Simulation summary

formula & space group & case & theory & specific surface energy [J m-2] \\
\hline
AlB2-type NbB2 & - & (10-11) face & r2SCAN+rVV10 & 2.11 \\
Sc2Au & Pnma & (100) face & r²SCAN & 1.47 \\
La2SnTe & P4/mmm & (110) face & r2SCAN+rVV10 & 0.68 \\
Mg26MnO27 & Fm-3m & (100) face, alt. termination & r²SCAN & 1.10 \\
Sc3GaO & Pm-3m & (100) face & r2SCAN+rVV10 & 1.41 \\
ScAu2In & Fm-3m & (211) surface & GGA-PBEsol & 1.23 \\
LiRhIn2 & Fm-3m & (111) face, alt. termination & r2SCAN+rVV10 & 1.14 \\
HfZrOs2 & Fm-3m & (100) face & r²SCAN & 2.82 \\